Calculated properties

With HSE06 ΔSCF on r²SCAN+rVV10 geometries, we obtain for a Cl atom (bonded to Al of the surface) of the adsorbed product of the step SiCl3* → SiCl2* + Cl* (earlier: Si2Cl6 dissociates at its bond to SiCl3; SiCl3 = trichlorosilyl) on bare, unpassivated (0001) surface of the α polymorph of Al₂O₃ (surface coverage 0.73 nm⁻²) (remark: its lab check passed, but had no case like this; the product may have lower forms) a core-level Cl 2p3/2 binding energy (from the vacuum level of the adsorbate-free surface, calibrated to one measured line) of 203.62 eV.
Calculations on the band of the O-H stretch of hydrogen-bonded OH bonded to Si (one mode per cell) at the reacting site after the step B-O-H* + HfCl4 → B-O-HfCl3* + HCl (earlier: BCl3 binds at O-H and loses Cl as HCl, then H2O replaces the grafted group's Cl with OH, releasing HCl (twice)) on hydroxylated (101) face of α-cristobalite SiO₂ with 4.9 OH nm⁻² present as single silanols (cell area 1.6 nm²) with r²SCAN+rVV10 (remark: such values missed their lab check in r2SCAN+rVV10; the product may have lower forms; rough for a hydrogen-bonded group) yield an anharmonic wavenumber (Morse estimate) of 3116 cm-1.
Calculations on an O atom (bonded to 4 Zn; 2.88 Å from the defect) at an O vacancy with one H 2.3 Å away (charge -1; as H on metal; the missing O was bonded to 1 In and 4 Zn; the metals nearest to the vacant site are Zn at 1.5 Å, Zn at 1.7 Å, Zn at 2.0 Å, Zn at 2.4 Å and In at 2.4 Å) in amorphous indium-zinc oxide (1:5 In:Zn) with r2SCAN (remark: not checked against measurements; a learned potential made the glass; it may ionize in a larger cell; metals trap two of the electrons, and in HSE06 such forms are almost never as stable as charge +1; without the cell's charged background, about 0.2 eV higher per unit of positive charge; with the core hole its sign may differ) yield an initial-state O 1s binding-energy shift (relative to its element's mean in the defect-free film) of 0.16 eV and an initial-state O 1s binding-energy shift (relative to the same atom without the defect) of -0.09 eV.
With r2SCAN, we obtain for a pair made of a F dopant on an O site and an Al dopant on a Sc site in cubic O₃Sc₂ (charge +1, C1 symmetry, atom: the defect's Al, with 5 O and 1 F as neighbours) an on-site force constant (stiffest axis, with all other atoms held) of 17.2 eV/Å², an on-site force constant (middle axis, with all other atoms held) of 16.1 eV/Å² and an on-site force constant (softest axis, with all other atoms held) of 12.6 eV/Å².
Calculations on one Ne atom in amorphous Al₂SiO₅ network (most stable location in one simulation box, center-to-nearest-atom distance in undisturbed glass: 2.49 Å, shortest contact: Ne···O 2.69 Å) with PBE0-D3(BJ) on r²SCAN+rVV10 geometries (remark: not checked against measurements; a learned potential made the glass; bonds of the glass change; counted from a lower form of the glass) yield a solution energy (from the free gas, negative if bound) of 0.16 eV.
Calculations on a pair made of H at an interstitial site and a Ba dopant on a Hf site in monoclinic HfO₂ in P2₁/c, monoclinic (total spin moment of 1 μB in the -2 charge state and 0 μB in the -3 charge state) with HISS (remark: one charge is never the lowest (negative U)) yield a mass-weighted displacement ΔQ between the charge states (-2/-3) of 5.61 amu^½ Å and a largest displacement of an atom between the charge states (-2/-3) of 0.66 Å.
With ωB97X-D3(BJ), we obtain for the transition state of the gas-phase ligand exchange GaF3 + SiCl4 → GaClF2 + SiCl3F (singlet path) a Ga-F distance (breaking bond) of 1.93 Å, a Ga-F Mayer bond order (breaking bond) of 0.47, a Si-Cl distance (breaking bond) of 2.39 Å, a Si-Cl Mayer bond order (breaking bond) of 0.63, a Ga-Cl distance (forming bond) of 2.22 Å and a Ga-Cl Mayer bond order (forming bond) of 0.73.
With r²SCAN ΔSCF on r²SCAN+rVV10 geometries, we obtain for a surface Ga atom (bonded to 5 O; 1.6 Å below the adsorbate-free surface's top heavy atom) beside the adsorbed product of the step O-H* + Si2Cl6 → O-Si(SiCl3)Cl2* + HCl (SiCl3 = trichlorosilyl) on (010) β-Ga₂O₃ hydroxylated to 5.8 bridging and 5.8 terminal OH/nm² (surface coverage 0.73 nm⁻²) (remark: its lab check passed, but had no case like this; its calibration, in a metal, may not carry over; the product may have lower forms) a core-level Ga 2p3/2 binding energy (from the vacuum level of the adsorbate-free surface, calibrated to one measured line) of 1122.82 eV.
With r2SCAN, we obtain for a Ga atom (bonded to 5 O; 3.85 Å from the defect) at an O vacancy (charge 0; the missing O was bonded to 3 Ga; nearest metals Ga at 1.5 Å, Ga at 1.6 Å, Ga at 2.2 Å, Ga at 3.1 Å and Zn at 3.5 Å) in amorphous gallium-zinc oxide (5:1 Ga:Zn) (remark: not checked against measurements; a learned potential made the glass; with the core hole its sign may differ) an initial-state Ga 1s binding-energy shift (relative to its element's mean in the defect-free film) of -0.37 eV and an initial-state Ga 1s binding-energy shift (relative to the same atom without the defect) of -0.14 eV.
Calculations on a Re dopant on a C site in 4H-CSi (4H polytype, C k site, charge state +3, Re relaxed off-site, free-carrier scattering neglected, defect concentration 1×10²⁰ cm⁻³) with r²SCAN + T-matrix and Boltzmann transport (remark: this method missed its lab check on dopants that give free carriers; the defect's scattering is probably a little low) yield a mean phonon-defect scattering rate (2 THz) of 5.9 ns⁻¹, a mean phonon-defect scattering rate (3 THz) of 390 ns⁻¹, a mean phonon-defect scattering rate (4 THz) of 370 ns⁻¹, a mean phonon-defect scattering rate (6 THz) of 140 ns⁻¹, a mean phonon-defect scattering rate (8 THz) of 170 ns⁻¹ and a mean phonon-defect scattering rate (12 THz) of 220 ns⁻¹.
Calculations on Nb on Al's site in InAl3P4 in P-43m (an ordered alloy) with DD-RSH-CAM (remark: less sure for a partly filled d or f shell; a charge may not be stable) yield a transition level above valence band (+2/+1) of 0.30 eV and a transition level below conduction band (+2/+1) of 2.25 eV.
With HSE06+D3(BJ), we obtain for a molybdenum vacancy near the interface of amorphous HfO₂ on monolayer MoS₂ (interface 2, 3.1 Å into the single-layer MoS₂, bonded to 6 S) (remark: one site in one model; the carrier is trapped on other atoms nearby; this method missed its lab check) an isotropic Mo-95 hyperfine coupling of the atom with the most spin (charge state 0) of 25.4 MHz.
Calculations on a pair made of H at an interstitial site and H at an interstitial site in zinc-blende CdTe in F4̄3m, cubic (charge 0, D2d symmetry, local vibrational mode: the 4th highest of 5, a hindered rotation of H2, far from harmonic, degenerate) with r2SCAN yield a share of the mode's kinetic energy (on one of the defect's two H) of 0.69, a share of the mode's kinetic energy (on the other of the defect's two H) of 0.21 and an angle of the motion from a ⟨110⟩ direction (for one of the defect's two H) of 3 degrees.
With r2SCAN, we obtain for an O atom (bonded to 3 In; 3.35 Å from the defect) at interstitial H (charge -1; as H on metal; nearest metals In at 1.9 Å, In at 2.0 Å, Zn at 2.5 Å, In at 3.0 Å and In at 3.6 Å) in amorphous In-Ga-Zn-O (In:Ga:Zn = 10:1:1) (remark: not checked against measurements; a learned potential made the glass; usually not the lowest form at this charge; without the cell's charged background, about 0.2 eV higher per unit of positive charge; with the core hole its sign may differ) an initial-state O 1s binding-energy shift (relative to its element's mean in the defect-free film) of -0.22 eV and an initial-state O 1s binding-energy shift (relative to the same atom without the defect) of -0.17 eV.
With ωB97M-V//ωB97X-D3(BJ), we obtain for gaseous TaCl3(OiPr)2 (name: trichlorodiisopropoxotantalum) (remark: not checked against measurements) a vertical ionization energy of 10.39 eV, an adiabatic ionization energy of 9.18 eV, a vertical electron affinity of 1.20 eV, an adiabatic electron affinity of 1.66 eV and an anion vertical detachment energy of 2.11 eV.
With r²SCAN molecular dynamics, we obtain for one impact of a neutral 50 eV Ar atom on Mo(110) without adsorbates (incidence angle 75° from the surface normal, impact parameters 1.79 and 1.24 Å to two top-layer Mo atoms, slab at 0 K) (remark: one trajectory, not a mean) a greatest depth of the Ar (below the host's highest atom, negative above it) of -1.84 Å, a closest approach of the projectile to any Mo atom of 2.01 Å and a greatest recoil energy of any of the slab's Mo atoms of 0.45 eV.
With r²SCAN ΔSCF on r²SCAN+rVV10 geometries, we obtain for a Mo atom (bonded to 4 N) of intact adsorbed Mo(NtBu)2(NMe2)2 on bare Cu(111) (coverage 0.67 per nm²) (remark: not checked against measurements; less sure for a transition metal in a compound) a core-level Mo 3d5/2 binding-energy shift (relative to Mo bonded to 4 N in gaseous Mo(NtBu)2(NMe2)2, after adding the adsorbate-free surface's work function) of -0.50 eV, an initial-state part of the Mo 3d5/2 shift (relative to Mo bonded to 4 N in gaseous Mo(NtBu)2(NMe2)2, after adding the adsorbate-free surface's work function) of 1.99 eV and a final-state (screening) part of the Mo 3d5/2 shift (relative to Mo bonded to 4 N in gaseous Mo(NtBu)2(NMe2)2, after adding the adsorbate-free surface's work function) of -2.49 eV.
Calculations on a pair made of a N dopant on an O site and a N dopant on an O site in tetragonal GeO₂ (charge +1, spin 1/2, about C1 symmetry, nucleus: Ge with 4 O at 1.78 to 1.91 Å and 2 N at 1.92 Å, 1.92 Å from the atom with the most spin) with HSE06 (remark: this charge is never the stable one) yield a quadrupole coupling eQVzz/h of ⁷³Ge of -28.6 MHz, a field-gradient asymmetry η of 0.54, a net spin on the atom (in its Voronoi cell) of 0.002 electrons, a net s spin on the atom (in its PAW sphere) of -0.005 electrons, a net p spin on the atom (in its PAW sphere) of -0.002 electrons and a net d spin on the atom (in its PAW sphere) of 0.006 electrons.
With rev-vdW-DF2, we obtain for the band of the O-H stretch of hydrogen-bonded OH bonded to two Zn (one mode per cell) at the reacting site after the step O-SiH2(NEt2)* + H2O → O-SiH2(OH)* + HNEt2 (earlier: SiH2(NEt2)2 binds at O-H and loses NEt2 as HNEt2) on a-InGaZnO₄ with 6.9 surface OH sites per nm² (cell area 1.2 nm²) (remark: one small patch, and a learned potential made the glass; the product may have lower forms) a mean length of the stretching bonds of 0.983 Å.
Calculations on antipolar orthorhombic (Pbca) HfO2 with La on 3.12% of the cation sites, Y on 3.12% of the cation sites and compensating vacancies on 1.56% of the O sites (stress-free, one quasi-random Hf30LaYO63 cell) with r²SCAN+rVV10 yield a mean Bader charge of La of 2.12 e, a mean Bader charge of Hf of 2.73 e, a mean Bader charge of Y of 2.25 e and a mean Bader charge of O of -1.37 e.
Calculations on the reaction Sb2(g) → Sb2* (adsorption of a growth species) on clean InAs (110) facet (1.57 nm² surface cell) with rev-vdW-DF2//r²SCAN+rVV10 (remark: not checked against measurements) yield an adsorption energy (negative if bound) of -1.59 eV.
Calculations on the gas-phase protolysis Ru(Me-amd)2(CO)2 + H2O2 → Ru(Me-amd)(OOH)(CO)2 + HMe-amd (HMe-amd: N,N'-dimethylacetamidine, Me-amd: N,N'-dimethylacetamidinate) with r²SCAN-D4//ωB97X-D3(BJ) (remark: the same calculation in ωB97M-V missed its lab check on activation energies; the saddle lies below the separated products) yield an activation enthalpy at 298 K (from separated reactants, singlet path) of 9.6 kJ/mol.
With r²SCAN+rVV10, we obtain for initially bare bixbyite Y2O3(111), after replacing 0.5 O per nm² by S (1.94 nm² cell) a mean Bader charge before the modification (surface Y bonded to 1 S of the added atoms) of 2.20 e, a mean Bader charge after the modification (surface Y bonded to 1 S of the added atoms) of 2.16 e, a mean length of the intact back bonds to O before the modification (surface Y bonded to 1 S of the added atoms) of 2.297 Å and a mean length of the intact back bonds to O after the modification (surface Y bonded to 1 S of the added atoms) of 2.281 Å.
With r²SCAN + harmonic transition-state theory, we obtain for a Si dangling bond back-bonded to three O atoms near the Si(001)/SiO₂ interface, model 2 (2.6 Å into the amorphous SiO2 from interface 1, total charge 0, reaction: Si• + H2O → Si-OH + H) (remark: one path at one site in one model; the bonds that change differ from those named; the products have a lower arrangement; only H's modes are counted; no tunnelling; not checked against measurements) a kinetic isotope effect on the reverse rate, hydrogen over deuterium (at 125 °C) of 1.3 and a kinetic isotope effect on the reverse rate, hydrogen over deuterium (at 400 °C) of 1.4.
Calculations on As_W in free-standing monolayer 2H-WSe₂ with HSE06 (remark: not checked against measurements) yield a formation energy when neutral (from solid As and bcc W) of 4.81 eV.
With optB86b-vdW, we obtain for an antiparallel bilayer of H-WTe2 on ZrS2 midway between AbC AcA and AbC BaB stacking (stacking written from the bottom layer up, anion sites capitalized, lattice mismatch fully accommodated by strain) (remark: not checked against measurements; rough, as the gap is nearly or fully closed; sensitive to the choice of valence shells) an energy relative to AbC AcA stacking of 32.07 meV per unit cell and an interlayer spacing between the facing atomic planes of 3.285 Å.
With r²SCAN ΔSCF, we obtain for an O atom (of a hydroxyl; neighbours In at 2.10 Å (which has 6 O), Zn at 2.11 Å (4 O), Zn at 2.43 Å (5 O); H at 0.968 Å; 0.97 Å from the defect) at interstitial H (charge +1; as a hydroxyl; nearest metals Zn at 2.5 Å, In at 2.6 Å, Zn at 2.6 Å, Zn at 2.6 Å and In at 3.0 Å) in amorphous In-Zn oxide (In:Zn = 1:2) (remark: a learned potential made the glass; includes a lasting rearrangement of the glass; without the cell's charged background, about 0.2 eV higher per unit of positive charge) a core-level O 1s binding-energy shift (relative to its element's mean in the defect-free film) of 1.37 eV.
With rev-vdW-DF2, we obtain for CH3N(CH3)CH2CHNCH2 adsorbed on Al-terminated NiAl(100) (remark: this method missed its lab check) a formation energy (against CH4(g), NH3(g) and H2(g)) of 3.07 eV.
With G0W0@r²SCAN + r²SCAN relaxation energies, we obtain for an Ir dopant on an Al site in Al₈As₇Sb in F4̄3m, cubic (ordered alloy, 16e site, 3 As + 1 Sb neighbours at a mean 2.49 Å) (remark: spin-orbit coupling matters here, and is left out; less sure for a partly filled d or f shell; not converged with the cell's size; not checked against measurements) a transition level above valence band (+1/0) of 0.82 eV and a transition level above valence band (0/-1) of 1.51 eV.
Calculations on the reaction Si-N + HBr → Si-Br + H-N of one molecule with one Si-N bond in amorphous Hf₂Si₂O₅N₂ network (one typical site, r(Si–N) = 1.72 Å, CN of attacked Si = 2 O + 2 N, CN of leaving N = 3 Si, θ(Si–N–Si) = 109°, 128° from the reacting bond) with r²SCAN on r²SCAN+rVV10 geometries (remark: the same calculation in r2SCAN+rVV10 missed its lab check on reaction energies; a learned potential made the glass; other bonds change too; the search is unsure in glasses with a metal; the molecule splits at another bond first; the attacked bond doesn't fully break) yield a reaction energy (from the free gas and the empty glass, negative if favourable) of 1.61 eV.
Calculations on a Ta dopant on a Ti site in rhombohedral BaO₃Ti (using elemental reference phases for the atomic chemical potentials) with HSE06 (remark: a hybrid suits this metal reservoir poorly; not checked against measurements) yield a formation energy with Fermi level in mid gap of -0.64 eV, a most stable charge with Fermi level in mid gap of 1 e, a formation energy with Fermi level at valence band top (charge +1) of -2.72 eV and a formation energy with Fermi level at valence band top (charge 0) of 0.71 eV.
Calculations on 4H-SiC (space group P6₃mc) with 1.56% of the Si atoms replaced by O (7.6×10²⁰ cm⁻³) (q = 0 dopants repeated periodically, hexagonal site bonded to 4 C, r2SCAN lattice constants of the undoped host, Cₛ site symmetry, spin-orbit omitted) with TASK on r²SCAN geometries (remark: not checked against measurements; another form is close in energy, and other methods may prefer it; other states lie between the host-like edges) yield a theoretical change in the band gap on doping (between the host-like band edges) of 0.001 eV.